DFT results

formula  symmetry  case  method  remark  result
a-SiO₂ with an OH site density of 4.1 sites/nm²  -  reaction [C4H10O2Si]H* + MoCl5 → [C4H10O2Si]MoCl4* + HCl at a full inhibitor layer of butyltrihydroxysilane (bound by Si(nBu)(OH)3 + H* → SiC4H11O2* + H2O; 2.8 per nm²), 1.45 nm² periodic slab, gas held at 10 Pa  transition-state theory on rev-vdW-DF2//r²SCAN+rVV10  not checked against measurements; an unconfirmed saddle; one patch of a glass that a learned potential made; the separated products may be too high; the slab has a lower form; with estimated vibrations  log10(net TOF / s⁻¹) at 250 °C, without competing reactions -0.5; log10(net TOF / s⁻¹) at 400 °C, without competing reactions -0.5; log10(net TOF / s⁻¹) at 550 °C, without competing reactions -0.5
amorphous InGaZnO₄ with a low mass density of 5.53 g cm⁻³  -  O atom (neighbours Ga at 1.85 Å (which has 4 O), Zn at 1.86 Å (2 O), Ga at 1.87 Å (4 O); 3.16 Å from the defect) at an O vacancy (charge +1; the missing O was bonded to 2 Ga and 2 Zn; nearest metals Zn at 1.8 Å, Ga at 2.1 Å, Ga at 2.4 Å, Zn at 2.6 Å and Ga at 3.1 Å)  LAK on r²SCAN geometries  a learned potential made the glass; this form is never the stable one in HSE06  s-orbital spin population in the atom's PAW sphere 0.008 electrons; p-electron spin moment of the atom within its PAW sphere 0.095 electrons
MgO  Fm-3m  S-for-O substitution, ground-state structure at each charge state q  r2SCAN  the supercell may bias an open shell's anisotropy; not checked against measurements  P_min (q = +1, E_F at VBM), lowest principal value of the elastic dipole tensor P_ij (P > 0 for expansion) 12.1 eV; middle eigenvalue of the elastic dipole tensor, charge state +1, E_F at the valence band maximum (positive for lattice expansion) 19.9 eV; P_1 in the +1 charge state for E_F = E_v (elastic dipole principal values ordered P_1 ≥ P_2 ≥ P_3, positive for dilatation of the crystal) 19.9 eV
reaction Mo(Cp)* → Mo* + (Cp)* on Si-terminated hexagonal MoSi2(10-11)  -  -  rev-vdW-DF2  this method puts whole depositions too far uphill  reaction energy with each species adsorbed separately 2.17 eV
uncovered (0001) face of ruthenium  -  O atom (bonded to H and C) of intact adsorbed tBuCOOH, areal coverage of 0.99 per square nanometer  r²SCAN+rVV10  -  O–H bond length 1.00 Å; O–C bond length 1.31 Å; vertical position with respect to the top non-H surface atom prior to adsorption 3.1 Å
SrTiO₃ glass  -  reaction Sr-O + H2O → Sr-OH + H-O of one molecule with one Sr-O bond, for cleavage of one typical Sr–O bond of length 2.59 Å, Sr center bound to 7 O, departing O bound to 1 Ti and 3 Sr, angles at O of 106°, 110° and 118° to the bond  r²SCAN+rVV10  a learned potential made the glass; other bonds change too  zero-point energy correction to the pre-reaction complex energy (relative to the free gas and the empty glass) 0.11 eV
TaP  I41md  -  PBEsol + non-self-consistent spin-orbit coupling on rescaled r²SCAN geometries  not checked against measurements  bulk ballistic conductance per unit area along [001] at 300 K 0.0190 ×10¹⁵ S/m²
LaPdPb  P-62m  r2SCAN-relaxed structure  LAK + Boltzmann transport with a constant mean free path  the same calculation in r2SCAN missed its lab check; so anisotropic that a polycrystal's value can lie far from the mean  apparent charge-carrier density from the modulus of the mean Hall constant at 295 K 1.44 ×10²² cm⁻³; Hall mobility per nm of mean free path at 295 K 1.05 cm²/(V s)